## monoclinic HfO<sub>2</sub>, tin–fluorine complex (Sn<sub>Hf</sub>–F<sub>i</sub>), q = -3
DFT-r2SCAN results
Bader charge of Hf (one atom 3.8 Å from the defect's centre): 2.65 e
Bader charge of O (one atom 3.9 Å from the defect's centre): -1.27 e

## ZrHfO<sub>4</sub> (Pc), fluorine–nitrogen complex (F<sub>O</sub>–N<sub>O</sub>), polar orthorhombic phase, Hf and Zr in alternate (001) planes, charge 0, on the O site with 2 Zr at 2.04 to 2.16 Å and 1 Hf at 2.13 Å and the O site with 2 Hf at 2.12 to 2.24 Å and 2 Zr at 2.15 to 2.26 Å, atom: Hf with 5 O at 2.07 to 2.18 Å, 1 N at 2.17 Å and 1 F at 2.26 Å, 2.2 Å from the defect
DFT-r2SCAN results
Bader charge of Hf (ground state): 2.62 e
change in the Bader charge of Hf (from the perfect crystal): -0.04 e